Calculated properties

[r2SCAN meta-GGA] Ca2Zn2Ge3 (Cmcm, orthorhombic): optical dielectric constant (real part, 633 nm) = 9.2, ε″(633 nm) = 19
[r2SCAN meta-GGA] Sc3CAs (Cmcm, orthorhombic): magnetic moment per atom = 0.00 μB per atom
[r2SCAN+rVV10] LiTlPuCl5 (C2/c, monoclinic): E_f = -2.04 eV/atom
[r2SCAN+rVV10] Fr5Rb3H8 (R-3m, rhombohedral): conduction-band effective mass = 0.43 m0
[r2SCAN+rVV10] Cs2Cu2HfTe4 (C222, orthorhombic): first-neighbor distance r(Cu–Te) = 2.66 angstrom, first-neighbor distance r(Hf–Te) = 2.71 angstrom, first-neighbor distance r(Cs–Te) = 3.85 angstrom
[r2SCAN meta-GGA] CaPdP (Pmc2_1, orthorhombic): Pugh ratio (K/G) = 1.99, longitudinal sound velocity vL = 5.48 km s⁻¹, transverse wave speed cT = 3.00 km s⁻¹, average sound velocity = 3.35 km s⁻¹, θ_Debye = 369 K, minimum phonon thermal conductivity = 0.87 W m-1 K-1
[r2SCAN+rVV10] Tl2InUTe4 (P2/m): average Bader volume per Tl atom = 32.3 Å³, average Bader volume per In atom = 21.7 Å³, average Bader volume per U atom = 23.8 Å³, average Bader volume per Te atom = 41.0 Å³
[r2SCAN meta-GGA] NaTm(SeO4)2 (P-1): shear elastic modulus = 34.4 GPa, Young's modulus (Y) = 88.8 GPa, Poisson coefficient = 0.29, ρ = 5.09 g/cm^3, incompressibility K = 68.6 GPa, universal anisotropy = 0.60
[r2SCAN+rVV10] Lu2CI2 (R-3m, rhombohedral): ΔE(VB1–VB2) = 0.00 eV
[r2SCAN meta-GGA] K3NdDy2O6 (C2/m, monoclinic) (remark: 4f levels left out): calculated minimum direct band gap = 4.41 eV
[r2SCAN meta-GGA] Ta6Nb5Pt (Immm, orthorhombic): number of electrons in occupied 5d states per Ta atom = 3.9, occupied Ta 5d band centre relative to EF = -1.87 eV, number of electrons in occupied 4d states per Nb atom = 4.4, occupied Nb 4d band centre relative to EF = -1.79 eV, number of electrons in occupied 5d states per Pt atom = 8.7, occupied Pt 5d band centre relative to EF = -4.37 eV
[r2SCAN+rVV10] C10H11FINO2 (P-1, triclinic): first-neighbor distance r(C–I) = 2.10 angstrom
[r2SCAN+rVV10] PaHBr6 (P-1, triclinic): ΔE(VB1–VB2) = 0.25 eV
[r2SCAN meta-GGA] ordered PdGe0.5Si0.5 (Pmc2_1, orthorhombic): number of electrons in occupied 3p states per Si atom = 2.7, occupied Si 3p band centre relative to EF = -4.18 eV
[r2SCAN meta-GGA] Zr3Mn8Al (Cm): E_f = -0.13 eV/atom
[r2SCAN+U] KCu2H3Se2O10 (C2/m, monoclinic): atomic volume = 11.4 Å3/atom